formula  system  theory  remark  ¹⁷⁷Hf A-tensor eigenvalue of smallest magnitude [MHz]  ¹⁷⁷Hf principal hyperfine coupling constant (middle by magnitude) [MHz]  largest-magnitude principal value of the ¹⁷⁷Hf hyperfine tensor [MHz]
baddeleyite-type hafnia  Nb-on-Hf substitution neighboring a S-on-O substitution, charge 0, spin 1/2, on the O site with 3 Hf at a mean 2.08 Å, about C1 symmetry, nucleus: Hf with 7 O at 2.04 to 2.25 Å, 3.35 Å from the atom with the most spin  HSE06  hardly checked against measurements for such a metal; the isotropic part lacks core polarization  14.8  15.7  16.1